- MoO3(111) slab in Cmcm, terminated by a half layer of O, with O and O beneath: r²SCAN outer atoms move out from slab middle (O) -0.01 Å
- Fe2Gd5B6(0001) slab in R-3m, terminated by a half layer of Gd, with 2 Gd beneath: r²SCAN surface energy 0.93 J/m2
- Ag2Al2SeS3 in C2, S vacancy, site 4c at 0.25 0.27 0.7: r2SCAN with HSE06 band edges transition level above valence band (+2/0) 0.90 eV, transition level below conduction band (+2/0) 2.02 eV, transition level above valence band (0/-1) 2.50 eV, transition level below conduction band (0/-1) 0.41 eV
- Ag3Sb(100) slab in Pmmn, Ag3Sb-terminated, with Ag3Sb beneath: r²SCAN tensile surface stress averaged over directions 1.9 N/m